Computed values

gas-phase ion-pair formation e⁻ + InMe(OtBu) → InMe⁺ + OtBu⁻ + e⁻ by PBE0-D3(BJ)//ωB97X-D3(BJ) (remark: not checked against measurements) => thermochemical threshold energy at 0 K 7.52 eV
hydroxylated (101) surface of α-cristobalite SiO2, 4.9 OH nm⁻², all single silanols, reaction O-Mo(NMe2)3* + H2O → O-Mo(NMe2)2(OH)* + HNMe2 (co-reactant's ligand exchange; following O-H* + Mo(NMe2)4 → O-Mo(NMe2)3* + HNMe2; the grafted Mo is bonded to one O of the surface), 1.63 nm² cell by HSE06-D3(BJ)//r2SCAN+rVV10 (remark: not checked against measurements; a structure isn't fully relaxed) => reaction energy (from the separated reactants to the separated products, at the best site found) -0.25 eV, reaction energy (from the separated reactants to the adsorbed products, before desorption) -0.66 eV, desorption energy of the gaseous product 0.86 eV
Al0.67Sc0.33N (wurtzite), La content 8.33% of cation sites, (0001) film at +2% biaxial strain, one quasi-random Al28Sc16La4N48 cell by r²SCAN (remark: not checked against measurements) => lattice constant a 3.400 Å, lattice constant c 4.994 Å
clean Ru(0001), HfI4 adsorbed on a full inhibitor layer of butanal (bound by butanal → C4H7O* + ½ H2; 3.8 per nm²), 1.57 nm² cell by r2SCAN+rVV10 (remark: it binds more strongly between the inhibitors) => shortest distance from the molecule's I to an inhibitor's O 3.46 Å, height of the precursor's Hf above the undisturbed layer's top heavy atom 2.5 Å, net Bader charge of the adsorbed molecule 0.04 e